Computed values

near-interface C interstitial in nitrided SiO2/4H-SiC on the polar faces, 5.6 Å into the amorphous SiO2 from interface 2, the C face, (000-1), of 4H-SiC against nitrided SiO2, bonded to 2 O + 1 Si at charge +2, bonded to 1 O + 2 Si at charge -2; DFT-HSE06 (remark: one site in one model; its rebonding leaves an atom further out short of a bond; involves a charge that breaks a bond of the interface's own; the defect moves or rebonds away from this site; this method missed its lab check); isotropic hyperfine coupling constant A_iso of the 29Si nucleus with the most spin density, charge state -1: -1136.9 MHz